Within r²SCAN with half a core hole, an O atom (neighbours Ga at 1.88 Å (which has 4 O), Zn at 2.06 Å (4 O), Zn at 2.12 Å (5 O), In at 2.25 Å (6 O)) in non-crystalline In–Ga–Zn oxide with [In]:[Ga]:[Zn] = 5:1:3 (defect-free, melt-quenched sample 6, broadened by 1 eV, energy scale aligned to the experimental peak of ZnO) (remark: such values missed their lab check; a learned potential made the glass) is found to have an E<sub>onset</sub> (O K-edge, σ = 0.25 Mb) of 532.31 eV, a centre of gravity of the oxygen K-edge X-ray absorption spectrum over 528–548 eV of 538.59 eV, an O K-edge XANES peak energy (peak 1 of 3) of 534.8 eV, a position of the 2nd of 3 oxygen K-edge absorption peaks of 537.7 eV and an energy of the 3rd of 3 absorption maxima at the oxygen K edge of 539.0 eV.
Within HSE06, an O atom (bonded to 2 Si at 1.61 to 1.63 Å with an angle of 143°; 4.8 Å from the defect's centre; 1.1 Å into the amorphous SiO2 from the Si0.75Ge0.25/SiO2 interface at the channel's upper face) at a Si vacancy with added 3 H (charge 0; spin moment 1 μB; 2.9 Å into the Si0.75Ge0.25 from the Si0.75Ge0.25/SiO2 interface at the channel's upper face) in a stack of HfO<sub>2</sub>/SiO<sub>2</sub> on Si<sub>0.75</sub>Ge<sub>0.25</sub>(001) pseudomorphically strained to Si (remark: one small model of the interface; the alloy is an ordered stand-in) is found to have a q<sub>IAO</sub>(O) in the ground state of -0.90 e.
Within HSE06 on r²SCAN geometries, the recoil ejection of O from the surface of fluorinated monoclinic HfO<sub>2</sub>(-111) at a coverage of 18.3 F nm⁻² (O atom held by 3 O-Hf bonds to the surface, 1.84 Å below the outermost atom, recoil direction 50° from the outward normal with random open azimuth, 1.31 nm² cell, 0 K) (remark: not checked against measurements) is found to have an unrelaxed binding energy of O (cost of removal as a neutral atom, all atoms fixed) of 9.54 eV.
Within HSE06 (partly with r²SCAN force constants) + T-matrix, a P<sub>i</sub> center in zinc-blende BN (in the q = +3 charge state) (remark: not checked against measurements; the defect's scattering is probably a little low; a charged defect's resonance can depend on the cell's size; from a small supercell, whose images affect the defect strongly) is found to have a f<sub>res</sub>,min from the phonon scattering phase shifts, sharp or broad resonance of 9.6 THz.
the aqueous oxidation of the Si-Si bond of Si(OH)-Si at a corner of a ten-atom cage cut from silicon and capped with H, as on a (111) face (a cluster model of silicon) by H2SO5 (3 further explicit waters, etchant at 1 mol/L, its parts already together, multistep oxidation) was studied in ωB97M-V/C-PCM//B3LYP-D4 (remark: this method missed its lab check), where its Gibbs energy change ΔG for forming the prereaction complex from the separated reactants at 25 °C equals 14.8 kJ/mol, its relative Gibbs energy of the intermediate adduct (25 °C, separated reactants taken as zero) equals 87.3 kJ/mol, its ΔG(TS2) vs. separated reactants (Si–O forming, Si–Si and O–O breaking, 2 H transfers, 25 °C) equals 99.2 kJ/mol and its Gibbs free energy of the product complex relative to the separated reactants at 25 °C equals -491.4 kJ/mol.
Within HSE06 on r²SCAN+rVV10 geometries, monoclinic (P21/c) Hf0.5Zr0.5O2 with Sc on 6.25% of the cation sites and Cl on 3.12% of the anion sites (stress-free, one quasi-random Hf15Zr15Sc2O62Cl2 cell) (remark: not checked against measurements) is found to have an offset of the highest occupied level from that of the polar Pca2_1 phase, aligned at the anions of 0.03 eV and a conduction band minimum relative to that of the polar Pca21 phase (aligned at the anions) of -0.06 eV.
Within r2SCAN, tetragonal SiO<sub>2</sub> (space group P4<sub>1</sub>2<sub>1</sub>2) (low cristobalite, [100] uniaxial tensile loading, transverse and shear stresses relaxed) is found to have an E<sub>strain</sub> at tensile strain ε = 17.5% of 116.7 meV/atom, an E<sub>strain</sub> at tensile strain ε = 20% of 162.9 meV/atom, an E<sub>strain</sub> at tensile strain ε = 22.5% of 216.8 meV/atom, an E<sub>strain</sub> at tensile strain ε = 25% of 278.1 meV/atom, an E<sub>strain</sub> at tensile strain ε = 27.5% of 346.3 meV/atom and an E<sub>strain</sub> at tensile strain ε = 30% of 421.1 meV/atom.
An In atom (bonded to 5 O and 1 H; to 6 O without the defect; 1.94 Å from the defect) at interstitial H (charge -1; as H on metal; nearest metals In at 1.9 Å, In at 1.9 Å, In at 3.2 Å, In at 3.2 Å and In at 3.5 Å) in amorphous In-Zn oxide (In:Zn = 5:1) was studied in LAK on r²SCAN geometries (remark: such values missed their lab check, which had only other elements; a learned potential made the glass; usually not the lowest form at this charge; includes a lasting rearrangement of the glass; the sign means little, as η is near 1), where its ¹¹⁵In quadrupolar coupling constant C_Q equals 244 MHz.
A surface O atom (bonded to Ge, and to Al of the adsorbate; level with the adsorbate-free surface's top heavy atom) beside the adsorbed product of the step O-H* + AlMe3 → O-AlMe2* + CH4 on germanium (100) surface (2×1) whose dimers each carry one hydrogen atom and one OH group, with all the groups on the same side of the row (adsorption density 0.78 nm⁻²) was studied in r²SCAN ΔSCF on r²SCAN+rVV10 geometries (remark: its lab check passed, but had no case like this; the product may have lower forms), where its BE(O 1s) relative to E<sub>vac</sub> of the surface prior to adsorption (single-line experimental calibration) equals 534.31 eV.
Within r²SCAN-D4//ωB97X-D3(BJ), the reactant-side complex (gas-phase protolysis, AlF<sub>3</sub> + HBr → AlBrF<sub>2</sub> + HF) (calculated as a singlet) (remark: not checked against measurements) is found to have a relative enthalpy at 298 K (vs. separated reactants) of -49.2 kJ/mol.
Within HSE06 on r²SCAN+rVV10 geometries, vacancy-compensated Ba-doped Pca2₁ Hf<sub>0.5</sub>Zr<sub>0.5</sub>O<sub>2</sub>, Ba on 6.25% of cation sites and vacancies on 3.12% of O sites ((001) thin film, in-plane biaxial strain +2%, one Hf<sub>15</sub>Zr<sub>15</sub>Ba<sub>2</sub>O<sub>62</sub> quasirandom supercell, homogeneous ferroelectric switching along the Pbcm path in which O²⁻ penetrates the cation planes) is found to have a theoretical energy band gap (at the transition state) of 4.95 eV.
An O atom (bonded to 2 Ga and 2 Zn; 3.07 Å from the defect) at an O vacancy (charge +2; the missing O was bonded to 2 Ga and 2 Zn; nearest metals Ga at 2.2 Å, Zn at 2.4 Å, Ga at 2.4 Å, Zn at 2.7 Å and Zn at 2.8 Å) in amorphous gallium zinc oxide with an atomic Ga:Zn ratio of 2:1 was studied in r2SCAN (remark: such values missed their lab check; a learned potential made the glass), where its ¹⁷O quadrupolar coupling constant C_Q equals -1.74 MHz and its η<sub>Q</sub> equals 0.67.
Within r2SCAN, the C<sub>O</sub>–Sc<sub>Zr</sub> pair in monoclinic ZrO<sub>2</sub> (space group P2<sub>1</sub>/c) (ground-state structure at each charge state q) (remark: the pair may not be bound; not checked against measurements) is found to have a relaxation volume of the defect with charge -3, electron chemical potential at the VBM of 12.5 Å³, a V<sub>rel</sub> (q = -3, E<sub>F</sub> = CBM) of 12.1 Å³, a dE_f/dε_∥ ((001) biaxial strain, tension positive, charge state -3, E<sub>F</sub> = E<sub>VBM</sub>) of -193 meV/% and a ∂E<sub>form</sub>/∂ε for [100] uniaxial loading with free lateral relaxation, tensile strain positive, charge -3, Fermi energy at the VBM of -183 meV/%.
Within PBEsol ΔSCF on r²SCAN+rVV10 geometries, a surface Ti atom (bonded to 5 O, and to F of the adsorbate; 0.6 Å below the adsorbate-free surface's top heavy atom) beside reacted SiF4 (split into F3Si (on O and Ti) and F (on Ti)) on pristine anatase TiO<sub>2</sub>(101) (adsorption density 0.86 nm⁻²) (remark: its lab check passed, but had no case like this; its calibration, in a metal, may not carry over; other products may be lower; less sure, as electrons probably drifted into a level that the hole pulls down; less sure for a transition metal in a compound) is found to have a BE(Ti 2p3/2) relative to E<sub>vac</sub> of the surface prior to adsorption (single-line experimental calibration) of 463.45 eV.
Within r2SCAN, a Zn atom (bonded to 4 O; 2.34 Å from the defect) at interstitial H (charge -1; as H on metal; nearest metals Ga at 1.7 Å, Zn at 1.8 Å, Zn at 2.3 Å, Ga at 2.4 Å and Ga at 3.5 Å) in non-crystalline In–Ga–Zn oxide with [In]:[Ga]:[Zn] = 1:1:2 (remark: not checked against measurements; a learned potential made the glass; usually not the lowest form at this charge; without the cell's charged background, about 0.2 eV higher per unit of positive charge; with the core hole its sign may differ) is found to have an initial-state Zn 1s core-level shift (CLS) from the mean Zn binding energy in the defect-free film of -0.32 eV and an initial-state chemical shift of the Zn 1s XPS binding energy from the same atom's defect-free value of 0.12 eV.
outward hopping of C atoms at the NiSi(010) surface with Ni/Si termination (axis convention b < a < c, θ(C) = 1.7 nm⁻², hop from the preferred site 0–2.15 Å deep to the preferred adsorption site) was studied in RPBE + harmonic transition-state theory on rescaled rev-vdW-DF2 geometries and vibrations (remark: not checked against measurements; a host atom moved far off its site; the saddle leads to a state with a displaced host atom), where its log₁₀ rate constant (s⁻¹) at 200 °C equals 5.6, its log₁₀ rate constant (s⁻¹) at 300 °C equals 6.8 and its log₁₀ rate constant (s⁻¹) at 400 °C equals 7.7.